r²SCAN+rVV10 predicts that the (102) monoclinic GaIn$_7$S$_8$ surface (Pm, #6) has a surface formation energy of 0.7 J m⁻². HSE06 predicts that orthorhombic In$_4$Zn$_5$As$_4$Te$_5$ (Imm2, #44) has a theoretical minimum direct energy gap of 1.32 eV. r2SCAN gives the (311) surface of Ba2GaNbO6 (Fm-3m) an ionization potential (IP) of 5.1 eV. r2SCAN gives Hf2B2O7 (Pnma) a formation energy of -3.2 eV per atom. r2SCAN gives monoclinic Pb$_3$AgBa$_3$ (C2/m, #12) a bulk modulus B$_0$ of 27 GPa. r²SCAN+rVV10 gives the (120) orthorhombic Yb$_3$SiO surface (Pnma, #62) a surface formation energy of 1.2 J m⁻². r2SCAN predicts that the (111) orthorhombic Ta$_2$C surface (Pbcn, #60) has a surface formation energy of 3.1 J m⁻². r2SCAN predicts that the (01-15) surface of VSeS (R3m) has a surface formation energy of 0.3 J m⁻². r²SCAN+rVV10 predicts that trigonal Be$_2$Sr$_4$Sb$_2$S$_3$ (P$\bar{3}$m1, #164) has a cell volume per atom of 26 Å³/atom. r²SCAN+rVV10 gives triclinic In$_2$AsO$_4$I (P$\bar{1}$, #2) a cell volume per atom of 19 Å³/atom. HSE06 predicts that chalcopyrite SnBeP$_2$ has a theoretical band gap of 1.6 eV. r²SCAN+rVV10 gives orthorhombic CaSrNCl (Imma, #74) a net magnetization of 0.0 Bohr magnetons per atom. r2SCAN predicts that tetragonal Pt$_5$Nb$_2$Ti$_2$ (I4mm, #107) (remark: the magnetic order is undecided) has a net magnetization of 0.1 Bohr magnetons per atom. r2SCAN predicts that the (11$\bar{2}$0) hexagonal NbTa$_3$N$_4$ surface (P$\bar{6}$m2, #187) has a work function φ of 4.7 eV. r2SCAN predicts that tetragonal BiNi$_2$Y$_5$ (I4/mcm, #140) has a formation energy of -0.5 eV per atom. r²SCAN+rVV10 gives full-Heusler TiFe$_2$Si a cell volume per atom of 11 Å³/atom. r²SCAN+rVV10 predicts that tetragonal TaKN$_2$ (P4/nmm, #129) has a cell volume per atom of 17 Å³/atom. r2SCAN gives HPC-Bi$_2$O$_3$ a D$_{calc}$ of 10.15 g/cm^3, an energy above the lowest-energy combination of other phases of 52 meV atom⁻¹ and a cohesive energy of the solid of 3.85 eV per atom. As measured, Bi2O3 (bismite, P21/c) has a density of 9 g/cm³. As measured, Bi2O3 (monoclinic, P21/c) has a cohesive energy of 3.573 eV per atom (0 K). r²SCAN+rVV10 predicts that monoclinic TcZnO$_3$F$_3$ (P2$_1$, #4) has a bulk modulus B$_0$ of 38 GPa. r²SCAN+rVV10 gives WMoO6 (P21/c) a net magnetization of 0.0 Bohr magnetons per atom. HSE06 gives orthorhombic Ta$_4$CdMgO$_{12}$ (Cmmm, #65) a D$_{calc}$ of 8.15 g/cm^3 and an energy above the lowest-energy combination of other phases of 22 meV atom⁻¹. revTPSS predicts that W3CoB3 (Cmcm) has a D$_{calc}$ of 15.08 g/cm^3 and a N(E$_F$) of 0.39 per eV per atom. r2SCAN predicts that Sc2V3Si4 (Pnma) has a D$_{calc}$ of 4.41 g/cm^3, an energy above the lowest-energy combination of other phases of 7 meV atom⁻¹, a cohesive energy of the solid of 5.30 eV per atom and a N(E$_F$) of 0.42 per eV per atom. r²SCAN+U+rVV10, without spin-orbit coupling, averaged at 300 K, over all directions gives rhombohedral Ni$_4$MgO$_8$ (R$\bar{3}$m, #166) an average hole effective mass of 2.42 m_e.